Computed values

ScInTa2O8 [Cm] by DFT-PBE -> electron band mass 1.25 m_0
Ga4SeS3 [P3m1], neutral selenium antisite on the sulfur site (SeS) (site 1 of 3), 32-atom supercell by PBE+D3(BJ) -> average outward breathing displacement of the defect's nearest neighbours 0.031 Å, max. displacement of host atoms 0.032 Å
InAlPSb [R3m] by DFT-PBEsol -> formation energy from the elements -0.2 eV per atom
Ag5SnPbO6 [P312], neutral vacant oxygen site (VO), 26-atom supercell by r2SCAN+rVV10 (remark: doubtful: the average over energy may be far from the value at the Fermi level itself, and can even change the other way) -> density of electronic states g(E) within roughly 0.4 eV on either side of the Fermi level 0.095 states/eV per atom
Al2PAs [P-4m2], germanium dopant on a phosphorus site (GeP), doped with 12.5% germanium by PBE0 -> theoretical maximum gap around the Fermi energy 1.420 eV, theoretical gap between the highest occupied and lowest unoccupied levels 0.000 eV, total spin moment ms of the cell 0.998 μ_B, maximum atom-resolved spin moment 0.250 μ_B
Ti2PtPdSi2 [Pmn21], (100) face, film 5.7 angstroms in thickness by DFT-PBE -> γ_surf 2.2 J/m²
AsSbSTe2 [C2/m], (010) face, film 4.0 angstroms in thickness by PET-MAD-S 1.6 (machine-learned potential) -> γ_surf 0.1 J/m²
Ge4SnC3 [P3m1], neutral vacant tin site (VSn), 32-atom supercell by GFN1-xTB (tight binding) -> density of electronic states g(E) within roughly 0.4 eV on either side of the Fermi level 0.212 states/eV per atom
In6Te2Se3S [Cm] by MACE-MPA-0+D3(BJ) (machine-learned potential) -> shear modulus (VRH average) 12.59 GPa, modulus of elasticity (Hill average) 31.90 GPa
beta-AuSe [C2/m], (010) face, film 7.5 angstroms in thickness by DFT-PBEsol -> γ_surf 0.9 J/m²
In2GaAlO6 [P-6m2], neutral lithium interstitial (Li_i), 30-atom supercell by DFT-PBEsol -> theoretical maximum gap around the Fermi energy 1.683 eV, theoretical gap between the highest occupied and lowest unoccupied levels 0.000 eV
orthorhombic TiNiSi [Pnma], (100) face, film 9.1 angstroms in thickness by DFT-PBE -> density of electronic states g(E) within roughly 0.2 eV on either side of the Fermi level 0.649 states/eV per atom